{"compound": "ordered Sr₀.₅Ca₀.₅Ge₂O₅", "space_group": "P1", "method": "WC", "remark": "doubtful: it includes the strain energy of another functional's geometry", "mixing energy relative to CaGe₂O₅ and SrGe₂O₅ in the P-1 structure [meV atom⁻¹]": 1.500}